Calculated properties

## Cl-passivated Ge(001)-(2×1), reaction SiH2(g) + Cl* → SiH2Cl* (insertion in a surface bond) at a surface Ge atom, 2.56 nm² simulation cell
HSE06-D3(BJ)//r2SCAN+rVV10 results
remark: not checked against measurements; a barrierless path may exist; a lower path may exist; other bonds change too
activation energy relative to the initial point of the path: 1.25 eV
reverse activation energy: 2.41 eV

## SiO<sub>2</sub>(101) (α-cristobalite, 4.9 single silanols/nm²), reaction O-SiMe2Cl* + NH3 → O-SiMe2(NH2)* + HCl (co-reactant's ligand exchange; following O-H* + SiMe2Cl2 → O-SiMe2Cl* + HCl; the grafted Si is bonded to one O of the surface), computational cell spanning 1.63 nm^2
HSE06-D3(BJ)//r2SCAN+rVV10 with a CCSD(T) cluster correction results
remark: r2SCAN+rVV10 missed its lab check on barriers; a higher saddle may lie on the way
ΔE‡ relative to the adsorbed reactants: 0.89 eV
E<sub>TS</sub> relative to the separated reactants: 0.21 eV
E<sub>b</sub>,rev from an intermediate state: 0.63 eV
overall barrier for reaction and desorption, taken as the largest uphill energy difference from any earlier to any later state: 1.03 eV